At the HSE06 level, K2ZrSi3O9 in P63/m shows a calculated VBM–CBM gap of 6.77 eV.